DFT results

GGA-PBEsol predicts that ordered Ga0.5Al0.5P [P-4m2] (under biaxial strain of -0.8% in the (110) plane) has a volume per atom of 20.1 A^3/atom.
HSE gives TiZrHfBa3O9 [P3m1] a calculated band gap of 4.17 eV.